Compound & Space group & Method & Remark & Enthalpy of mixing ΔH$_{mix}$ from the I$\bar{4}$2d end members SiS$_2$ and SiO$_2$ [meV atom⁻¹] \\
\hline
SiSO & I212121 & HSE06 & doubtful: the cell and its end members may not have kept one structure & 106.8 \\